We ran harmonic transition-state theory on RPBE//rev-vdW-DF2 on the dissociation of adsorbed CH₄ into adsorbed CH₃ and H on C-precovered Mo(321) (5.4 C atoms per nm²) (lateral cell area: 1.11 nm²) (remark: the surface itself rearranges; the layer rearranges into a lower form than its reference; the layer has a lower arrangement that the search missed; counts from the reactant's rearranged layer) and found that its log10 of the rate constant of the forward reaction in s⁻¹ at 200 °C is 9.4, its log10 of the rate constant of the forward reaction in s⁻¹ at 300 °C is 10.0, its log10 of the rate constant of the forward reaction in s⁻¹ at 400 °C is 10.4 and its log10 of the reverse rate constant in s⁻¹ at 300 °C, per site at unit coverages is 0.1.